Q: What does r2SCAN give for a (112̄0)-oriented SnTaSe₂ surface (No. 187) (10.2 Å thin film)?
A: The surface energy is 0.83 J/m2.

Task: estimate the PBEsol result for AgYSTe (No. 4).
Answer: volume 24.5 Å³/atom

Q: What does PET-OMat-S (machine-learned potential) give for GaIn₂Sb₃ (No. 44)?
A: The lowest optical phonon at the zone centre (negative if imaginary) is 35.54 cm⁻¹.

Task: estimate the PBEsol result for a Hg atom occupying a Ga lattice site in Ga₃Cu₂La (No. 191) (1 out of 18).
Answer: density of states within about 0.4 eV of the Fermi level 0.328 states/eV per atom

Task: estimate the r2SCAN result for a Zr atom occupying a Co lattice site in L21 AlCo₂Mn (1 out of 16) (remark: doubtful: two programs disagree under PBEsol).
Answer: substitution energy 1.71 eV

Q: What does r2SCAN+rVV10 give for a Te atom occupying an As lattice site in chalcopyrite ZnSiAs₂ (No. 122) (1 out of 16)?
A: The calculated widest gap near the Fermi level is 1.120 eV and the calculated gap between filled and empty levels is 0.000 eV.
As measured, undoped ZnSiAs2 (chalcopyrite, I-42d) has a band gap of 1.7 eV (300 K, direct).

Task: estimate the r2SCAN result for an Au atom occupying a Cu lattice site in CuBi₂O₄ (No. 139) (1 out of 5).
Answer: lattice constant a 3.948 Å, lattice constant c 12.99 Å, mean distance from the doped site to its 4 nearest neighbours 2.075 Å and change in volume per atom 5.473 %

Q: What does r2SCAN give for a neutral missing Mg atom (site 1 of 2) in Zn₂CdMg₃O₆ (No. 21) (48-atom host supercell)?
A: The mean outward shift of the defect site's first shell of neighbours is 0.286 Å and the largest shift of a host atom is 0.312 Å.

Task: estimate the OFR2 result for a C atom occupying an Al lattice site (4-fold site) in brownmillerite Al₂Ca₂O₅ (1 out of 8).
Answer: net spin moment of the cell 1 μB and largest spin moment on one atom 0.258 μB

Q: What does PBEsol give for a (110)-oriented Ni₇Pd₃ surface (No. 12) (10.4 Å thin film)?
A: The net moment is 0.60 μB/atom.

Task: estimate the r2SCAN result for the (110) surface of MnAu2Sn6 (Immm) (11.1 Å film).
Answer: calculated band gap 0.00 eV

Q: What does MACE-MPA-0 (machine-learned potential) give for Bi₂In₂S₂SeTe₃ (No. 44) (remark: doubtful: the cell and its end members may not have kept one structure)?
A: The energy of mixing from In4S2SeTe3 and Bi4S2SeTe3 in the Imm2 structure is 4.503 meV/atom.

Q: What does PET-OMat-S (machine-learned potential) give for a (112̄0)-oriented InBaGe surface (No. 156) (4.6 Å thin film)?
A: The surface energy is 0.49 J/m2.

Task: estimate the PBEsol+DMFT result for Na2CoS2 (Ibam).
Answer: largest lasting moment of a d shell in the paramagnet 1.812 μB and largest instantaneous moment of a d shell 2.064 μB

Task: estimate the r2SCAN result for a Hg atom occupying a Zn lattice site in ZnAuCsTe₂ (No. 12) (1 out of 6).
Answer: substitution energy 0.75 eV

Task: estimate the MACE-MPA-0 (machine-learned potential) result for a (100)-oriented SnIr₂LaSb surface (No. 129) (4.4 Å thin film).
Answer: surface energy 0.79 J/m2

Q: What does r2SCAN give for B substituting for Se (site 2 of 2) in Sc4Se3S (Cmmm) (1 in 12)?
A: The substitution energy is 1.47 eV.

Task: estimate the r2SCAN+rVV10 result for a (001)-oriented FeHfGe surface (No. 129) (12.4 Å thin film).
Answer: density of states within about 0.2 eV of the Fermi level 0.404 states/eV per atom

Task: estimate the HISS+SOC result for the (11-20) surface of CdZn2Se2Te (P3m1) (6.3 Å film).
Answer: calculated smallest direct gap 2.806 eV

Task: estimate the PBEsol+DMFT result for a (101̄0)-oriented WV₂ surface (No. 194) (4.2 Å thin film).
Answer: largest lasting moment of a d shell in the paramagnet 0.513 μB, largest instantaneous moment of a d shell 2.035 μB and mass enhancement of the quasiparticles 1.343

Task: estimate the r2SCAN result for the (100) surface of Sc2AgGa2 (P4/mbm) (13.4 Å film).
Answer: surface energy 1.59 J/m2

Q: What does PBEsol give for a (112̄0)-oriented V₃PO₇ surface (No. 160) (12.0 Å thin film)?
A: The largest spin moment on one atom is 1.727 μB.

Task: estimate the r2SCAN result for a neutral Pb vacancy (next to 6 Se) in Pb3Se2Te (P-3m1) (24-atom cell).
Answer: mean outward shift of the defect site's first shell of neighbours 0.119 Å and largest shift of a host atom 0.120 Å

Task: estimate the LDA result for a (100)-oriented ordered Cd₀.₈Zn₀.₂Te surface (No. 82) (10.1 Å thin film).
Answer: electron affinity 4.27 eV